Computed values

- Hf3NbAl8 (Cm), Zn_Al defect (site 2 of 4), 1 out of 24: OFR2 (remark: doubtful: it includes the strain energy of another functional's geometry) substitutional energy -0.23 eV
- Zn4SeTe3 (P3m1): DFT-HSE06 theoretical largest gap near EF 1.606 eV, theoretical highest occupied to lowest unoccupied eigenvalue gap 1.606 eV
- Fe2Ru4InGa (P4/mmm): PBEsol+DMFT theoretical electronic band gap 0.00 eV
- Ag3Al, film with its surfaces parallel to the (11-20) planes, around 9 angstroms thick, outermost silver swapped out for gold: DFT-HSE06 density of states within about 0.2 eV of the Fermi energy 0.237 states/eV per atom
- Rh2Al5 (P63/mmc), Zn_Al defect (next to 8 Al and 4 Rh), 1 out of 20: DFT-PBEsol density of states within about 0.4 eV of the Fermi energy 0.248 states/eV per atom
- MnRh2Al (Fm-3m), Ni substituting for Mn, 1 in 8: BEEF-vdW density of states within about 0.4 eV of the Fermi energy 0.592 states/eV per atom, spin polarization around the Fermi energy 58.80 %, net spin magnetisation per cell 30.99 μ_B, maximum site-projected spin moment 3.489 μ_B
- In3Ga2Te3Se2 (I4/mmm), (100) surface plane, thickness t = 8.3 Å: DFT (LDA) density of states within about 0.2 eV of the Fermi energy 0.150 states/eV per atom
- CdSbO3 (R3): DFT-PBEsol theoretical electronic band gap 1.26 eV
- Zr4AgZn (P4/mmm), (110) surface, 9.2 Å film: r²SCAN+D3(BJ)-ATM electron work function 4.06 eV
- Ir7Cu (Fm-3m), neutral V_Cu defect, 32-atom cell, Ir-rich growth conditions: DFT-PBEsol energy of formation 1.99 eV
- SrCa2Au (P4/mmm), neutral V_Sr defect, 32 atoms per supercell, pure elements as reference: DFT (LDA) (remark: doubtful: it includes the strain energy of another functional's geometry) energy of formation 0.67 eV
- ScOF (Pnma): AM05 theoretical largest gap near EF 4.998 eV, theoretical highest occupied to lowest unoccupied eigenvalue gap 4.998 eV